Simulation summary

Calculations on HgSiTe3 (space group C2/m) with r2SCAN+rVV10 yield a Hg 5d PDOS per atom integrated over occupied states of 10, a Hg 5d-band center vs. VBM (occupied states) of -7.04 eV, a Si 3p PDOS per atom integrated over occupied states of 2.5, a Te 5s PDOS per atom integrated over occupied states of 1.8, a Te 5s-band center vs. VBM (occupied states) of -11.07 eV and a Te 5p PDOS per atom integrated over occupied states of 4.4.
With r2SCAN, we obtain for CaMn6Ge6 (space group Immm) a Mn 3d PDOS per atom integrated over occupied states of 5.7, a normalized first moment of the occupied Mn 3d projected density of states about E_F of -2.77 eV, a Ge 4s PDOS per atom integrated over occupied states of 1.5, a normalized first moment of the occupied Ge 4s projected density of states about E_F of -8.97 eV, a Ge 4p PDOS per atom integrated over occupied states of 3.2 and a normalized first moment of the occupied Ge 4p projected density of states about E_F of -3.39 eV.
Calculations on tetragonal NaMoCl6 (space group P42/m) with r2SCAN+U+rVV10 yield a Mo 4d PDOS per atom integrated over occupied states of 4.4, a Cl 3p PDOS per atom integrated over occupied states of 5.3 and a Cl 3p-band center vs. VBM (occupied states) of -1.95 eV.
With r2SCAN, we obtain for tetragonal La2Zn2Sn (space group P4/mbm) a La 5d PDOS per atom integrated over occupied states of 2.5, a normalized first moment of the occupied La 5d projected density of states about E_F of -1.73 eV, a La 4f PDOS per atom integrated over occupied states of 0.1, a normalized first moment of the occupied La 4f projected density of states about E_F of -1.25 eV, a Zn 3d PDOS per atom integrated over occupied states of 9.9 and a normalized first moment of the occupied Zn 3d projected density of states about E_F of -7.42 eV.
Calculations on tetragonal LaPdCuSi2 (space group I-4m2) with r2SCAN yield a La 5d PDOS per atom integrated over occupied states of 2.3, a normalized first moment of the occupied La 5d projected density of states about E_F of -2.65 eV, a La 4f PDOS per atom integrated over occupied states of 0.2, a normalized first moment of the occupied La 4f projected density of states about E_F of -2.15 eV, a Pd 4d PDOS per atom integrated over occupied states of 9.2 and a normalized first moment of the occupied Pd 4d projected density of states about E_F of -3.75 eV.
With r2SCAN, we obtain for L10 NiCu (space group P4/mmm) a Ni 3d PDOS per atom integrated over occupied states of 8.9, a normalized first moment of the occupied Ni 3d projected density of states about E_F of -1.52 eV, a Cu 3d PDOS per atom integrated over occupied states of 9.7 and a normalized first moment of the occupied Cu 3d projected density of states about E_F of -3.02 eV.
With r2SCAN, we obtain for tetragonal Lu5Ir4Ge10 (space group P4/mbm) a Ge 4s PDOS per atom integrated over occupied states of 1.3, a normalized first moment of the occupied Ge 4s projected density of states about E_F of -9.18 eV, a Ge 4p PDOS per atom integrated over occupied states of 2.8 and a normalized first moment of the occupied Ge 4p projected density of states about E_F of -3.70 eV.
Calculations on CoNi5Al6 (space group Cmmm) with r2SCAN yield a Co 3d PDOS per atom integrated over occupied states of 8.0, a normalized first moment of the occupied Co 3d projected density of states about E_F of -2.40 eV, a Ni 3d PDOS per atom integrated over occupied states of 9.0, a normalized first moment of the occupied Ni 3d projected density of states about E_F of -2.48 eV, an Al 3p PDOS per atom integrated over occupied states of 2.4 and a normalized first moment of the occupied Al 3p projected density of states about E_F of -4.58 eV.
With r2SCAN, we obtain for trigonal Cs3Ca2PbF9 (space group P-3m1) a F 2p PDOS per atom integrated over occupied states of 5.8 and a F 2p-band center vs. VBM (occupied states) of -2.27 eV.
Calculations on tetragonal La2Ir5P2 (space group P4/mmm) with r2SCAN yield a La 5d PDOS per atom integrated over occupied states of 2.3, a normalized first moment of the occupied La 5d projected density of states about E_F of -3.34 eV, a La 4f PDOS per atom integrated over occupied states of 0.3, a normalized first moment of the occupied La 4f projected density of states about E_F of -2.13 eV, an Ir 5d PDOS per atom integrated over occupied states of 7.9 and a normalized first moment of the occupied Ir 5d projected density of states about E_F of -2.87 eV.
Calculations on KGaAs2O7 (space group P-1) with r2SCAN yield an As 4s PDOS per atom integrated over occupied states of 0.6, an As 4s-band center vs. VBM (occupied states) of -8.52 eV, an As 4p PDOS per atom integrated over occupied states of 1.2, an As 4p-band center vs. VBM (occupied states) of -4.55 eV, an O 2p PDOS per atom integrated over occupied states of 5.0 and an O 2p-band center vs. VBM (occupied states) of -2.17 eV.
Calculations on rhombohedral dibarium nitride (Ba2N) (space group R-3m) with r2SCAN+rVV10 yield a Ba 5p PDOS per atom integrated over occupied states of 6.0, a normalized first moment of the occupied Ba 5p projected density of states about E_F of -13.92 eV, a N 2p PDOS per atom integrated over occupied states of 4.7 and a normalized first moment of the occupied N 2p projected density of states about E_F of -2.08 eV.
Calculations on wolframite-type iron vanadate (space group P2/c) with r2SCAN+U yield a Fe 3d PDOS per atom integrated over occupied states of 5.6, a Fe 3d-band center vs. VBM (occupied states) of -5.83 eV, a V 3d PDOS per atom integrated over occupied states of 2.8, a V 3d-band center vs. VBM (occupied states) of -3.68 eV, an O 2p PDOS per atom integrated over occupied states of 4.9 and an O 2p-band center vs. VBM (occupied states) of -2.85 eV.
With r2SCAN, we obtain for FeGeOSe (space group Pca21) an O 2p PDOS per atom integrated over occupied states of 5.0, an O 2p-band center vs. VBM (occupied states) of -5.31 eV, a Se 4p PDOS per atom integrated over occupied states of 4.8 and a Se 4p-band center vs. VBM (occupied states) of -3.54 eV.
With r2SCAN, we obtain for Ba2AgIn2 (space group C2/m) a Ba 5p PDOS per atom integrated over occupied states of 6.0, a normalized first moment of the occupied Ba 5p projected density of states about E_F of -14.02 eV, an Ag 4d PDOS per atom integrated over occupied states of 9.8, a normalized first moment of the occupied Ag 4d projected density of states about E_F of -4.67 eV, an In 5s PDOS per atom integrated over occupied states of 1.5 and a normalized first moment of the occupied In 5s projected density of states about E_F of -5.18 eV.
With r2SCAN, we obtain for Hf6Zr2N (space group Fm-3m) a Hf 5d PDOS per atom integrated over occupied states of 2.9, a normalized first moment of the occupied Hf 5d projected density of states about E_F of -1.64 eV, a Zr 4d PDOS per atom integrated over occupied states of 3.1, a normalized first moment of the occupied Zr 4d projected density of states about E_F of -1.33 eV, a N 2p PDOS per atom integrated over occupied states of 4.1 and a normalized first moment of the occupied N 2p projected density of states about E_F of -5.14 eV.
Calculations on hexagonal V3Pd4 (space group P6/mmm) with r2SCAN yield a V 3d PDOS per atom integrated over occupied states of 3.9, a normalized first moment of the occupied V 3d projected density of states about E_F of -1.82 eV, a Pd 4d PDOS per atom integrated over occupied states of 9.2 and a normalized first moment of the occupied Pd 4d projected density of states about E_F of -3.23 eV.
With r2SCAN, we obtain for CaRuIr2Ga4 (space group R-3m) a Ga 4p PDOS per atom integrated over occupied states of 2.2 and a normalized first moment of the occupied Ga 4p projected density of states about E_F of -3.60 eV.
Calculations on PbNb(PO4)2 (space group C2/m) with r2SCAN yield a P 3p PDOS per atom integrated over occupied states of 1.0, a P 3p-band center vs. VBM (occupied states) of -7.91 eV, an O 2p PDOS per atom integrated over occupied states of 5.0 and an O 2p-band center vs. VBM (occupied states) of -5.71 eV.
With r2SCAN, we obtain for monoclinic LaNiAl11 (space group C2/m) a La 5d PDOS per atom integrated over occupied states of 2.5, a normalized first moment of the occupied La 5d projected density of states about E_F of -2.75 eV, a La 4f PDOS per atom integrated over occupied states of 0.2, a normalized first moment of the occupied La 4f projected density of states about E_F of -1.19 eV, a Ni 3d PDOS per atom integrated over occupied states of 8.9 and a normalized first moment of the occupied Ni 3d projected density of states about E_F of -2.55 eV.
With r2SCAN, we obtain for Cu2MgRh4S8 (space group R-3m) a Cu 3d PDOS per atom integrated over occupied states of 9.7, a Cu 3d-band center vs. VBM (occupied states) of -2.30 eV, a Rh 4d PDOS per atom integrated over occupied states of 7.8, a Rh 4d-band center vs. VBM (occupied states) of -2.76 eV, a S 3p PDOS per atom integrated over occupied states of 4.6 and a S 3p-band center vs. VBM (occupied states) of -4.05 eV.
Calculations on cubic ScFeRhIr (space group F-43m) with r2SCAN yield a Sc 3d PDOS per atom integrated over occupied states of 1.9, a normalized first moment of the occupied Sc 3d projected density of states about E_F of -3.22 eV, a Fe 3d PDOS per atom integrated over occupied states of 6.3, a normalized first moment of the occupied Fe 3d projected density of states about E_F of -4.37 eV, a Rh 4d PDOS per atom integrated over occupied states of 8.4 and a normalized first moment of the occupied Rh 4d projected density of states about E_F of -3.14 eV.
With r2SCAN, we obtain for monoclinic CaNiZn (space group C2/m) a Ni 3d PDOS per atom integrated over occupied states of 9.1, a normalized first moment of the occupied Ni 3d projected density of states about E_F of -1.66 eV, a Zn 3d PDOS per atom integrated over occupied states of 10 and a normalized first moment of the occupied Zn 3d projected density of states about E_F of -7.28 eV.
Calculations on hexagonal CaNi2Al9 (space group P6/mmm) with r2SCAN yield a Ni 3d PDOS per atom integrated over occupied states of 8.9, a normalized first moment of the occupied Ni 3d projected density of states about E_F of -3.40 eV, an Al 3p PDOS per atom integrated over occupied states of 2.3 and a normalized first moment of the occupied Al 3p projected density of states about E_F of -4.17 eV.